First-principles data

## Si dangling bond (backed by one Ge, one O and one Si) near the interface of HfO₂/SiO₂ on Si₀.₅Ge₀.₅(001) strained to Si, 0.4 Å into the Si0.5Ge0.5 from interface 4, the lower (001) face of Si0.5Ge0.5 against SiO2, total charge 0, reaction: Si-H + H′2 → Si-H′ + HH′
RPBE results
remark: one path at one site in one model; the same calculation in HSE06 missed its lab check
Ea,fwd: 2.29 eV

## In-Ga-Zn oxide (amorphous, 5:1:3 metal atomic ratio), O atom (bonded to 2 In and 2 Zn; 2.68 Å from the defect) at an O vacancy holding one H (charge -1; as H on metal; the missing O was bonded to 1 In, 1 Ga and 1 Zn; nearest metals Zn at 1.5 Å, In at 2.1 Å, Ga at 2.5 Å, Zn at 3.3 Å and Zn at 3.4 Å)
r2SCAN meta-GGA results
remark: not checked against measurements; a learned potential made the glass; it may ionize in a larger cell; metals trap two of the electrons, and in HSE06 such forms are almost never as stable as charge +1; without the cell's charged background, about 0.2 eV higher per unit of positive charge; with the core hole its sign may differ
initial-state O 1s core-level binding energy shift relative to the O average in the defect-free film: -0.61 eV
initial-state O 1s core-level binding energy shift relative to the same atom in the defect-free structure: -0.34 eV

## scission of the Si-O bond of Si(OH)₃-OPO(OH)₂ (model cluster for phosphosilicate glass) by HF in the presence of H₃O⁺, in aqueous solution, extra explicit H2O: 3, etchant: 1 mol/L, preassociated, mechanism: associative
r2SCAN-D4/SMD//B3LYP-D4 results
remark: this method missed its lab check
relative Gibbs energy of the adduct INT2 (25 °C, separated reactants as zero): -20.6 kJ mol⁻¹

## amorphous Ga2O3, O atom (neighbours Ga at 1.90 Å (which has 4 O), Ga at 1.94 Å (4 O), Ga at 1.98 Å (5 O); 1.47 Å from the defect) at an O vacancy (charge +2; the missing O was bonded to 4 Ga; nearest metals Ga at 2.1 Å, Ga at 2.1 Å, Ga at 2.3 Å, Ga at 2.4 Å and Ga at 3.1 Å)
LAK with a full core hole on r2SCAN geometries results
remark: such values missed their lab check; a learned potential made the glass
O K-edge onset energy relative to that of the same atom in the defect-free cell: 0.04 eV
centre-of-gravity shift of the O K-edge absorption spectrum with respect to the same atom in the defect-free cell: -0.17 eV

## antimony-doped α-Ga₂O₃ (R-3c), 3.12% Ga-site substitution, 1.3×10²¹ cm⁻³, periodically repeated neutral dopants, lattice constants fixed at the undoped r2SCAN values, no SOC
r2SCAN meta-GGA results
remark: not checked against measurements
calculated Sb s gap-level centroid, E − E_VBM: 2.62 eV
calculated lower edge of the Sb s gap level relative to the VBM: 2.35 eV
calculated upper edge of the Sb s impurity band in the gap, above the VBM: 2.68 eV
Sb s gap-state filling: 100 %
Sb share of the in-gap Sb s level: 34 %

## MoP [P6̄m2, #187], vacancy-mediated migration of platinum, replacing phosphorus, with a phosphorus-site vacancy as its partner
r2SCAN meta-GGA results
remark: not checked against measurements; activation energies built on it missed their lab check
activation energy for migration within the (001) plane: 1.74 eV
upper bound on the migration barrier for three-dimensional diffusion: 3.54 eV
highest saddle-point energy for solute jumps, relative to the most stable solute–vacancy pair: 1.39 eV

## V_N + H near the Al₂SiO₅/GaN(0001) interface, 0.8 Å from the Al₂SiO₅/N-face GaN(0001̄) interface (interface 2), on the GaN side
HISS results
remark: one site in one model; a metastable level in HSE06; includes a wider rearrangement of the stack; its depth differs with its charge; the same calculation in HSE06 missed its lab check
thermodynamic charge transition level ε(+1/0) referenced to the GaN valence band maximum: 2.23 eV

## outward B diffusion at stepped Ru(101̄5), from the preferred subsurface site in the top 2.15 Å to the preferred adsorption site, at 1.0 B atoms per nm²
RPBE on rescaled rev-vdW-DF2 geometries results
remark: not checked against measurements; the highest saddle may be that of a move along the surface; the saddle leads to a state with a displaced host atom
overall barrier height excluding zero-point energy: 0.74 eV